We ran DFT-LDA on Ba-site-substituted BaZrO3 in the perovskite structure (1 Zn per 8 f.u.) (stress-free, space group P1, pseudocubic axes a ≤ b ≤ c, single domain at 0 K and fixed strain) (remark: not checked against measurements; the cell is polar, so this may be a frozen ferroelectric's response) and found that its dielectric constant along a between fields of ±1 MV/cm is 35.3, its P_ind along a at 1 MV/cm is 3.03 μC/cm² and its energy storage density at 1 MV/cm along the a axis is 1.52 J/cm³.
We ran GGA-PBEsol on In/Nb-substituted SrZrO3 in the perovskite structure (1 Zr-site In and 1 Zr-site Nb per 8 f.u.) (lowest arrangement found, stress-free, space group P-1, pseudocubic axes a ≤ b ≤ c, single domain at 0 K and fixed strain) (remark: not checked against measurements) and found that its dielectric constant along a between fields of ±1 MV/cm is 48.4, its P_ind along a at 1 MV/cm is 4.20 μC/cm² and its energy storage density at 1 MV/cm along the a axis is 2.08 J/cm³.